Within r²SCAN+rVV10, tetragonal C24H28LiN8S4Sm (I-4, no. 82) is found to have a mean Bader atomic volume of lithium of 3.9 Å^3, a mean Bader atomic volume of samarium of 17.0 Å^3, a mean Bader atomic volume of carbon of 9.1 Å^3, a mean Bader atomic volume of nitrogen of 14.9 Å^3, a mean Bader atomic volume of hydrogen of 6.3 Å^3 and a mean Bader atomic volume of sulfur of 29.6 Å^3.
Within r²SCAN+rVV10, rhombohedral As3La8SbTe4 (R-3m, no. 166) is found to have a worst-axis resistivity scaling figure of merit ρ0 × λ of 35.0 ×10⁻¹⁶ Ω m².
Within DFT (r2SCAN), tetragonal InPt3 (I4/mmm, no. 139) is found to have a plasma frequency of 2.67 eV, a root-mean-square Fermi velocity of 2.43 ×10⁵ m/s, a product of electrical resistivity ρ and carrier mean free path λ of 22.4 ×10⁻¹⁶ Ω m², a lowest free-carrier plasma energy of 2.51 eV, a highest plasma frequency ωp in any direction of 2.75 eV and a ρλ product along the best axis of 19.7 ×10⁻¹⁶ Ω m².
Within DFT (r2SCAN), orthorhombic CoCu2Zr3 (Cmmm, no. 65) is found to have an electronic density of states at the Fermi level N(EF) of 0.56 per eV per atom.
Within DFT (r2SCAN), tetragonal Mn9Si4Y (I4/mcm, no. 140) is found to have an electronic density of states at the Fermi level N(EF) of 0.57 per eV per atom.
Within DFT (r2SCAN), cubic BLiSi (F-43m, no. 216) is found to have an energy separation ΔE to the next valence band of 0.00 eV.
Within DFT (r2SCAN), monoclinic La3Ni2Zn2 (C2/m, no. 12) is found to have a 5d-projected electron count per La site in the occupied bands of 2.5, a La 5d-band center vs. EF (occupied states) of -1.84 eV, a 4f-projected electron count per La site in the occupied bands of 0.2, a La 4f-band center vs. EF (occupied states) of -1.45 eV, a 3d-projected electron count per Ni site in the occupied bands of 8.9 and a Ni 3d-band center vs. EF (occupied states) of -1.92 eV.
Within DFT (r2SCAN), hexagonal SnSrZn (P63/mmc, no. 194) is found to have an electronic density of states at the Fermi level N(EF) of 0.13 per eV per atom.
Within DFT (r2SCAN), orthorhombic CaNi2Zn5 (Immm, no. 71) is found to have a plasma frequency of 5.34 eV, a root-mean-square Fermi velocity of 6.19 ×10⁵ m/s, a product of electrical resistivity ρ and carrier mean free path λ of 11.4 ×10⁻¹⁶ Ω m², a lowest free-carrier plasma energy of 4.97 eV, a highest plasma frequency ωp in any direction of 5.80 eV and a ρλ product along the best axis of 9.73 ×10⁻¹⁶ Ω m².
Within DFT (r2SCAN), tetragonal As2K2OSc2 (I4/mmm, no. 139) is found to have a theoretical E_gap of 0.12 eV.
triclinic C16H12N2O4PbS (P-1, no. 2) was studied in r²SCAN+rVV10, where its volume per atom equals 10.0 Å³ per atom.
Within DFT (r2SCAN), tetragonal FeSb2Ti4 (I4/mcm, no. 140) is found to have a magnitude of ms(Ti) with SOC of 0.42 Bohr magnetons and a magnitude of ms(Fe) with SOC of 1.75 Bohr magnetons.
La5Ru2In (I4/mcm) was studied in DFT (r2SCAN), where its EFG tensor eigenvalue Vzz for Ru equals -2.18 ×10²¹ V/m², its asymmetry parameter η of the Ru EFG tensor equals 0.89, its Ru quadrupolar coupling constant CQ (absolute value) equals 24.3 MHz, its position of the highest-frequency peak in the ruthenium NQR spectrum equals 6.54 MHz, its EFG tensor eigenvalue Vzz for In equals -6.73 ×10²¹ V/m² and its asymmetry parameter η of the In EFG tensor equals 0.00.
Within r²SCAN+rVV10, monoclinic Cs3Pm2S6Y (C2/m, no. 12) is found to have a mh* along b of 0.77 m0, a hole effective mass along [100] of 0.77 m0 and a hole effective mass mh* normal to the (001) plane of 4.4 m0.
triclinic (H3O)Br·2H2O (P1, no. 1) was studied in r²SCAN+rVV10, where its electron effective mass at 5° from the normal to the ab plane equals 0.41 m0, its electron effective mass me* (6° off the b-axis) equals 0.44 m0 and its electron effective mass at 5° from the normal to the bc plane equals 0.45 m0.
cubic AuCr2S4 (Fd-3m, no. 227) was studied in DFT (r2SCAN), where its asymmetry parameter η of the S EFG tensor equals 0.00, its S quadrupolar coupling constant CQ (absolute value) equals 8.49 MHz and its position of the highest-frequency peak in the sulfur NQR spectrum equals 4.24 MHz.
Within DFT (r2SCAN), Ru2AlGe (Fm-3m) is found to have an optical dielectric constant (real part, 633 nm) of 7.0 and an Im(ε) at 633 nm of 5.7.
monoclinic C6H5BrN2O (P21/c, no. 14) was studied in r²SCAN+rVV10, where its energy above hull (E_hull) equals 263 meV atom⁻¹, its atomisation energy per atom equals 4.96 eV per atom and its calculated density equals 2.00 g/cm³.
Within DFT (r2SCAN), monoclinic Hf4In3Ti2 (C2/m, no. 12) is found to have a Hf-5d N(EF) per eV per Hf atom of 0.90, a Ti-3d N(EF) per eV per Ti atom of 0.98, an In-5s N(EF) per eV per In atom of 0.019 and an In-5p N(EF) per eV per In atom of 0.25.
monoclinic Al2(SO4)(OH)3Cl·6H2O (C2/c, no. 15) was studied in hybrid DFT (HSE06), where its theoretical minimum direct band gap equals 7.35 eV and its theoretical electronic band gap Eg with SOC included equals 7.35 eV.
Within DFT (r2SCAN), tetragonal AgFe4Zr5 (P4/mmm, no. 123) is found to have a worst-axis resistivity scaling figure of merit ρ0 × λ of 46.6 ×10⁻¹⁶ Ω m².
Within DFT (r2SCAN), orthorhombic CoSbTe (Pmn21, no. 31) is found to have an EFG tensor eigenvalue Vzz for Co of -1.13 ×10²¹ V/m², an asymmetry parameter η of the Co EFG tensor of 0.94, a Co quadrupolar coupling constant CQ (absolute value) of 11.5 MHz, a position of the highest-frequency peak in the cobalt NQR spectrum of 2.24 MHz, an EFG tensor eigenvalue Vzz for Sb of 30.0 ×10²¹ V/m² and an asymmetry parameter η of the Sb EFG tensor of 0.10.
Within DFT (r2SCAN), monoclinic Cd2O6Rb3Sb (C2/m, no. 12) is found to have a valence-band hole effective mass at an angle of 13° to a of 2.5 m0, a mh* along b of 5.1 m0 and an effective mass of holes at 13° to the ab-plane normal of 5.9 m0.
Ca6Se5S (C2/m) was studied in r²SCAN+rVV10, where its Bader partial charge averaged over Ca sites equals 1.50 e, its Bader partial charge averaged over Se sites equals -1.49 e and its Bader partial charge averaged over S sites equals -1.54 e.
Within DFT (r2SCAN), tetragonal Co3Ti2 (I4/mmm, no. 139) is found to have a mean interband ε″ (800–2500 nm) of 25.
monoclinic Se6Tl3U2V (C2/m, no. 12) was studied in r²SCAN+rVV10, where its fully spin-polarised energy range at the top of the valence band equals 0.99 eV and its opposite-spin CBM relative to the overall CBM equals 0.49 eV.
rhombohedral C2SeY4 (R-3m, no. 166) was studied in r²SCAN+rVV10, where its theoretical E_gap equals 0.00 eV.
Within DFT (r2SCAN), the 99Ru Mössbauer parameters of rhombohedral AgCl6Ru (R-3, no. 148) is found to have a Ru Mössbauer shift δ (w.r.t. Ru metal) of -0.25 mm/s, an e²qQ for Ru of 0.11 mm/s, an EFG tensor eigenvalue Vzz for Ru of 1.41 ×10²¹ V/m² and an asymmetry parameter η of the Ru EFG tensor of 0.04.
monoclinic Al4CdO7 (C2/c, no. 15) was studied in DFT (r2SCAN), where its 4d-projected electron count per Cd site in the occupied bands equals 9.9, its centre of gravity of the occupied Cd 4d states with respect to the top of the valence band equals -6.00 eV, its 3p-projected electron count per Al site in the occupied bands equals 0.7, its centre of gravity of the occupied Al 3p states with respect to the top of the valence band equals -3.51 eV, its 2p-projected electron count per O site in the occupied bands equals 5.2 and its centre of gravity of the occupied O 2p states with respect to the top of the valence band equals -2.51 eV.
orthorhombic Ag5AuGa2 (Immm, no. 71) was studied in DFT (r2SCAN), where its mean interband ε″ (800–2500 nm) equals 32.
Within DFT (r2SCAN), hexagonal CaIn9Ir2 (P6/mmm, no. 191) is found to have an unscreened free-carrier plasma energy ħω_p of 3.20 eV, a lowest bare plasma energy over all polarisations of 3.00 eV, a position of the lowest plasmon resonance of 12.45 eV, a plasmonic quality factor −ε1/ε2 at 633 nm of 0.07, a solar-weighted absorptance of an optically thick sample of 40 % and a fraction of daylight transmitted by a 10-nm-thick film of 14 %.
Within DFT (r2SCAN), trigonal BaNaO4P (P3m1, no. 156) is found to have a mn* parallel to the (001) plane of 0.52 m0 and a me*[001] of 0.50 m0.